Task: estimate the r2SCAN+rVV10 result for hydroxylated α-Al2O3(1-102), with 4.1 terminal OH and 4.1 bridging OH per nm², after replacing 8.2 OH per nm² by Cl (1.22 nm² cell) (remark: a rebuilt layer, which a real surface needn't reach; the starting surface has a lower form).
Answer: Ev of the slab's upper half relative to E_vac -8.11 eV and LUMO level of the upper half of the slab relative to vacuum -2.71 eV

Task: estimate the r2SCAN+rVV10 result for O/H-Ge(110) (one H atop every surface Ge, 26.5 O per nm²) (1.36 nm² cell) (remark: a rebuilt layer, which a real surface needn't reach; this method missed its lab check on level shifts).
Answer: Ev of the slab's upper half relative to E_vac -6.39 eV and LUMO level of the upper half of the slab relative to vacuum -4.75 eV

Task: estimate the r2SCAN+rVV10 result for Si(111)(2×2) + 5.2 Cl/nm², adsorbed on the bare adatom–rest-atom surface (1.53 nm² cell) (remark: a rebuilt layer, which a real surface needn't reach; this method missed its lab check on level shifts).
Answer: Ev of the slab's upper half relative to E_vac -5.69 eV and LUMO level of the upper half of the slab relative to vacuum -4.65 eV